Computed values

formula, space group, system, method, result
Al4 Ca2 Cu1 Pt3, "C222, no. 21", "Cd substitutional on Al (site 1 of 3), site fraction 1/12", DFT-r2SCAN, density of electronic states g(E) within roughly 0.4 eV on either side of the Fermi level 0.437 states/eV per atom
HfSnS2Te2, P-3m1, -, OFR2, density of electronic states g(E) within roughly 0.4 eV on either side of the Fermi level 0.221 states/eV per atom
Al6 Cu3 Ni1, "Amm2, no. 38", -, DFT-HSE06, density of electronic states g(E) within roughly 0.4 eV on either side of the Fermi level 0.320 states/eV per atom
Ba2Sr3InGa5, P-6m2, "La substituting for Sr (14-fold site), 1 in 12", r2SCAN+SOC, density of electronic states g(E) within roughly 0.4 eV on either side of the Fermi level 0.540 states/eV per atom
MnP-type PtSi, -, -, HSE12s, density of electronic states g(E) within roughly 0.4 eV on either side of the Fermi level 0.206 states/eV per atom
Co1 Mo2 Ni1, "I4/mmm, no. 139", -, DFT-PBEsol, density of electronic states g(E) within roughly 0.4 eV on either side of the Fermi level 0.926 states/eV per atom; spin polarization P close to the Fermi level 5.50 %; maximum local spin moment 0.515 μ_B
Mo3 Sn2 V3, "R32, no. 155", -, r2SCAN+SOC, density of electronic states g(E) within roughly 0.4 eV on either side of the Fermi level 0.534 states/eV per atom
B1 Co1 Mg1, "P4/nmm, no. 129", "neutral Mg vacancy defect, 24 atoms/cell", DFT-PBEsol, density of electronic states g(E) within roughly 0.4 eV on either side of the Fermi level 0.390 states/eV per atom
Al8 Cu4 La1, "Immm, no. 71", "neutral Al self-interstitial, 26 atoms/cell", DFT (LDA), density of electronic states g(E) within roughly 0.4 eV on either side of the Fermi level 0.346 states/eV per atom
Ta6Co7, R-3m, "Zn substituting for Co (6-fold site), 1 in 28", optPBE-vdW, density of electronic states g(E) within roughly 0.4 eV on either side of the Fermi level 1.139 states/eV per atom
Na1 O4 Pt3, "Pm-3n, no. 223", "C substitutional on O, site fraction 1/16", DFT-HSE06, density of electronic states g(E) within roughly 0.4 eV on either side of the Fermi level 0.115 states/eV per atom
Cu1 Pd12 Sn3, "P4/mmm, no. 123", "neutral Cu antisite on the Sn site (site 2 of 2), 32 atoms/cell", optB86b-vdW, density of electronic states g(E) within roughly 0.4 eV on either side of the Fermi level 0.753 states/eV per atom
Al3 Cu2 Ir2 Ni1, "Cmm2, no. 35", "Pt substitutional on Ni, site fraction 1/4", r2SCAN+rVV10, density of electronic states g(E) within roughly 0.4 eV on either side of the Fermi level 0.442 states/eV per atom
Au1 Hf1 Pd2, "P4/mmm, no. 123", "neutral Hf antisite on the Au site, 32 atoms/cell", DFT-r2SCAN, density of electronic states g(E) within roughly 0.4 eV on either side of the Fermi level 0.407 states/eV per atom
Fe3 Hf2 Sn1, "P63/mmc, no. 194", -, MS-PBEl, density of electronic states g(E) within roughly 0.4 eV on either side of the Fermi level 0.552 states/eV per atom; spin polarization P close to the Fermi level -9.21 %; maximum local spin moment 1.944 μ_B
Mo1 S4 Ta1, "R3m, no. 160", "neutral S vacancy defect (site 4 of 4), 24 atoms/cell", r2SCAN+D3(BJ), density of electronic states g(E) within roughly 0.4 eV on either side of the Fermi level 0.423 states/eV per atom